Simulation summary

a mean-field microkinetic model on RPBE//rev-vdW-DF2 (worse than guessing on published processes) predicts that thermal ALD of Ir on Ir(111) from Ir(hfac)(CO)2, then O2, then CH3OH (doses: 10 Pa for 2 s then 100 Pa for 10 s then 100 Pa for 10 s, with 5 s purges, hfac: hexafluoroacetylacetonate) (remark: this model missed its lab check; the model has no sink for the precursor's carbon, so any that stays limits growth; etching; that may be false, as this functional puts deposition too far uphill; etching may be this functional's error) has a net Ir growth per cycle (100 °C) of -40 atoms/nm², a net Ir growth per cycle (200 °C) of -1300 atoms/nm², a net Ir growth per cycle (300 °C) of -12000 atoms/nm² and a net Ir growth per cycle (400 °C) of -49000 atoms/nm².